Calculated properties

Calculations on monoclinic Li7AlNb2O10 (P2/c) with DFT-r2SCAN yield an incompressibility of 104 GPa. Calculations on (H3O)2(NO2)(NO3)3 (P21) with r2SCAN+rVV10 yield an incompressibility of 13 GPa. Calculations on monoclinic MoRe7Al4 (P2/m) with DFT-r2SCAN yield an incompressibility of 264 GPa. Calculations on hexagonal Ni7In4Ge3 (P6/m) with DFT-r2SCAN yield an incompressibility of 127 GPa. With r2SCAN+rVV10, we obtain for orthorhombic CsRbNa2ZrO4 (Ima2) an incompressibility of 35 GPa. With DFT-PBEsol, we obtain for tetragonal AlSF (P4_2/mmc) an incompressibility of 118 GPa. With DFT-r2SCAN, we obtain for trigonal LaTiTaO6 (P312) an incompressibility of 150 GPa. Calculations on monoclinic Ni5FeO6 (C2/m) with r2SCAN+U yield an incompressibility of 206 GPa. Calculations on tetragonal MgHf3N4 (I4/mmm) with DFT-r2SCAN yield an incompressibility of 255 GPa. Calculations on monoclinic SbP5 (P2/m) with r2SCAN+rVV10 yield an incompressibility of 28 GPa. With DFT-r2SCAN, we obtain for rhombohedral ordered ScSe0.2S0.8 (R-3m) an incompressibility of 102 GPa. Calculations on CoO2H (P63/mmc) with r2SCAN+rVV10 yield an incompressibility of 241 GPa. With DFT-r2SCAN, we obtain for orthorhombic TiMoAl2Si2 (Amm2) an incompressibility of 151 GPa. Calculations on monoclinic Rb4AsBr3 (P2_1) with r2SCAN+rVV10 yield an incompressibility of 14 GPa. With DFT-r2SCAN, we obtain for tetragonal V4Fe2Pt3 (I4/mmm) an incompressibility of 233 GPa. Calculations on Li5Ni2Co3O10 (P-1) with DFT-r2SCAN yield an incompressibility of 151 GPa. Calculations on orthorhombic K3CuGeSi3 (Pmn2_1) with DFT-r2SCAN yield an incompressibility of 23 GPa. Calculations on tetragonal ordered Mg0.25Cd0.75Te (I-42m) with DFT-r2SCAN yield an incompressibility of 40 GPa. With DFT-r2SCAN, we obtain for ScMoAl (Pnma) an incompressibility of 109 GPa. With DFT-r2SCAN, we obtain for trigonal BiAl(BO3)2 (P-31c) an incompressibility of 172 GPa. Calculations on hexagonal Ca5O(PO4)3 (P6_3/m) with DFT-r2SCAN yield an incompressibility of 91 GPa. Calculations on monoclinic Hg2AlBr5 (P2_1) with r2SCAN+rVV10 yield an incompressibility of 9 GPa. Calculations on monoclinic Sc6SiSe5 (C2/m) with DFT-r2SCAN yield an incompressibility of 83 GPa. With DFT-r2SCAN, we obtain for monoclinic HfTaO3N (P2_1/c) an incompressibility of 255 GPa.